DFT results

Compound	Space group	Theory	Volume [Å³/atom]
ordered TiS0.5Se1.5	P-3m1	r2SCAN+rVV10	21